Computed values

Q: What does r²SCAN+rVV10 give for the reaction Si-CH3 + H2 → Si-H + CH4 of one molecule with one Si-CH3 bond in organosilica glass (SiCOH) with Si:CH3 = 3:1 (model composition Si$_{30}$C$_{10}$O$_{55}$H$_{30}$) (initial state with the molecule next to the bond, one site chosen for a low-lying TS, bond length 1.83 Å, attacked Si neighbors: 3 O + 1 C, leaving C neighbors: 3 H + 1 Si, angles to the bond: 107°, 112°, 113°) (remark: the glass is a bond-switching model)?
A: The Bader charge on the attacked Si atom is 3.16 e, the Bader charge on the leaving C atom is -0.76 e, the Bader charge on the attacking H atom of the molecule is 0.00 e and the net Bader charge on the transferring H is 0.00 e.

Task: estimate the r2SCAN result for an In atom (bonded to 6 O at 2.13 to 2.26 Å) in amorphous In-Ga-Zn-O (In:Ga:Zn = 3:1:1) (pristine structure from quench run 3) (remark: such values missed their lab check, which had only other elements; a learned potential made the glass).
Answer: C_Q(¹¹⁵In) -188 MHz and EFG tensor asymmetry 0.16